First-principles data

Formula	Symmetry	System	Method	Remark	Electron effective mass [m_e]
GaAl2B2P5	Imm2	-	r²SCAN	doubtful	0.35
BaMnAs2O8	C2/m	-	MGGAC	not the ground state; doubtful	1.87
H3CdSI3	P1	-	GAM	-	0.29
SbTeBr	P3m1	-	HSE06+D3(BJ)	-	0.19
Li3VO4	P2/c	-	LDA	-	3.24
CsRbH2Br4	I422	-	vdW-DF-cx	-	0.35
HfZr2S6	P-31m	-	r2SCAN+D3(BJ)	doubtful	0.66
CaGa2As2O7	R32	-	PBEsol	-	1.54
Zn12SbAs7O24	P1	-	HSE06	-	2.89
RbLiMoO4	P63	-	r²SCAN	doubtful	4.92
RbAlSe2	C2/c	-	PBEsol+D3	-	0.24
CsAsH	C2/m	-	PBEsol	doubtful	0.41
SnGeO3	P2_1/c	sheet, 2-layer stack	vdW-DF3-opt2	-	0.66
SbSeO	C2	sheet, 1 layer	r2SCAN+D3(BJ)	-	0.78
Fe2HfF8	I-42m	-	PBEsol+U	-	1.72
Zr3TiS4Se4	Cm	-	vdW-DF-C09	doubtful: the gap is so narrow that the bands may be inverted	0.76
tetragonal antiperovskite Li2HOCl	-	-	LDA	-	0.49
NiRe2O8	P-3m1	-	HISS	doubtful	2.05
CdSnSCl2	Cmcm	-	r2SCAN+rVV10	doubtful	0.78
Na5HCl4	I4/mmm	-	HISS	-	0.42
La2PbI2	R-3m	-	r2SCAN+D3(BJ)	-	0.42
SrV2O6	C2/m	-	r²SCAN	doubtful	2.08
YSbO3	R3m	-	PBEsol	-	0.68
In2SnTeO8	Cmmm	-	PBEsol	-	0.18
Mg2CdZnSe4	Cm	-	LDA	-	0.13
MgHgZnTe3	Cm	-	PBEsol	-	0.07
Hf4PtS10	C2/m	-	LDA	doubtful	0.87
BaAu2SnS4	I222	-	HISS	-	0.38
Ga3AlBAs5	Imm2	-	r2SCAN+D3(BJ)	-	0.17
Li3SbO4	P2/c	-	r²SCAN	-	0.60
ZrW2O8	C2/c	-	PBEsol	-	1.02
Al4PAs2Sb	I-4	-	SCAN	-	0.28